Simulation summary

According to MACE-MPA-0 (machine-learned potential), YScNb2O8 (space group I-4) (remark: doubtful: the cell and its end members may not have kept one structure) has a mixing enthalpy with respect to I41/a YNbO4 and I41/a ScNbO4 of 16.59 meV per atom.